Computed values

When a hexagonal ZrTi2(11-20) slab [P-6m2] (7.0 Å thick) is calculated with EAM (force field), the surface formation energy is 1.30 J m-2. When an orthorhombic Cs2Ni3Se4(110) slab [Fmmm] (5.4 Å thick) is calculated with PBEsol+U (remark: doubtful: it includes the strain energy of another functional's geometry), the surface formation energy is 0.65 J m-2. When the (100) surface of SiHfO4 [P4/nbm] (10.1 Å film) is calculated with r2SCAN meta-GGA (remark: doubtful: it includes the strain energy of another functional's geometry), the surface formation energy is 0.95 J m-2. We ran PW91 on a C11b NbSi2(001) slab (8.2 Å thick) and found that its surface formation energy is 1.62 J m-2.